{"compound": "BiCu3S4", "space_group": "I-42m", "method": "DFT-r2SCAN", "calculated band gap [eV]": 0.00}
{"compound": "BLi2NaO8P2", "space_group": "P-1", "system": "free holes", "method": "HSE06+SOC", "highest power factor over relaxation time (300 K) [×10¹⁰ W/(m K² s)]": 6.4, "highest power factor over relaxation time (600 K) [×10¹⁰ W/(m K² s)]": 10, "highest power factor over relaxation time (900 K) [×10¹⁰ W/(m K² s)]": 11}